DFT results

We ran r²SCAN molecular dynamics on one impact of a neutral 25 eV Ne atom on restructured a-Si3N4 with NH2 and NH (projectile launched perpendicular to the surface, aimed to miss nitrogen 4.2 Å deep by 1.12 Å and silicon 5.2 Å deep by 0.41 Å, 0 K substrate, depths taken from the highest host atom, negative above it) (remark: one trajectory, not a mean; a learned potential made the glass) and found that its projectile depth position (t = 147.4 fs) is 0.02 angstrom.